First-principles data

- triclinic scandium vanadium oxide (Sc4V2O11) (P-1, no. 2): r2SCAN+U volume 13 Å³/atom
- monoclinic sodium indium gallium oxide (Na3InGa2O6) (C2/m, no. 12): r2SCAN+rVV10 bulk modulus 128 GPa
- triclinic NaSiTe2 (P-1, no. 2): r2SCAN+rVV10 calculated band gap 1.2 eV
- tetragonal magnesium zinc ruthenium oxide (Mg31Zn8RuO40) (P4/m, no. 83): r2SCAN meta-GGA shear modulus 120 GPa, Young's modulus 292 GPa
- rhombohedral potassium niobium selenide (KNbSe2) (R3m, no. 160): the study of doping limits (r2SCAN+rVV10, against HSE06's band edges) n-type doping limit below the conduction-band bottom 1.51 eV, p-type doping limit above the valence-band top -2.03 eV
- orthorhombic iron gold oxide (FeAuO3) (Pnma, no. 62): r2SCAN+U bulk modulus 165 GPa
- orthorhombic Ho2Ni2Al intermetallic (Immm, no. 71): r2SCAN meta-GGA volume 18 Å³/atom
- rhombohedral radium nickel boride (Ra2Ni9B6) (R-3c, no. 167): r2SCAN meta-GGA volume 12 Å³/atom
- triclinic calcium titanium oxide (Ca2Ti5O9) (P1, no. 1): r2SCAN+U volume 11 Å³/atom
- tetragonal magnesium orthotitanate (P4122, no. 91): DFT (PBEsol) volume 11 Å³/atom
- tetragonal nickel zinc arsenide (NiZnAs) (P4/nmm, no. 129): r2SCAN meta-GGA energy of formation -0.2 eV/atom
- tetragonal SrZnAsH (P4/nmm, no. 129): G0W0 with spin-orbit coupling calculated band gap 1.6 eV
- triclinic indium tantalum oxide (In3TaO7) (P-1, no. 2): r2SCAN meta-GGA density 7.80 g/cm³, energy above competing phases 99 meV/atom, cohesive energy 5.36 eV/atom
- KBa3Cu3P3 (R3m): r2SCAN+rVV10 exfoliation energy 32.7 meV/Å², exfoliation energy without the dispersion term 25.8 meV/Å²
- tetragonal tungsten boride (W3B4) (P-4m2, no. 115), (111)-oriented surface: r2SCAN meta-GGA work function 4.8 eV
- orthorhombic (NO2)8(PBrF5)(PF6)7 (Cmm2, no. 35): HSE06+D3 net moment 0.0 μB/atom
- hexagonal Co5Ge2Bi (P63/mmc, no. 194): r2SCAN+rVV10 (remark: the magnetic order is undecided) net moment 0.8 μB/atom
- La3Y2Hf5N10 (R3m): r2SCAN meta-GGA bulk modulus 197 GPa
- trigonal potassium nickel aluminum oxide (KNi2AlO6) (P-31m, no. 162): r2SCAN+U density 3.57 g/cm³, energy above competing phases 19 meV/atom
- hexagonal Mg2Zn intermetallic (P63/mmc, no. 194), (0001)-oriented surface: r2SCAN meta-GGA surface energy 0.7 J/m2
- monoclinic Ni25RhPt5AuGe30BAs (Pm, no. 6): r2SCAN meta-GGA net moment 0.0 μB/atom
- triclinic C32H34BO4N (P1, no. 1), (011)-oriented surface: r2SCAN+D4 surface energy 0.1 J/m2
- orthorhombic ordered Mg0.2Zn0.8Se (Imm2, no. 44): HSEsol calculated band gap 2.3 eV
- 9R perovskite barium metasilicate: DD-r2SCANH with spin-orbit coupling calculated band gap 6.9 eV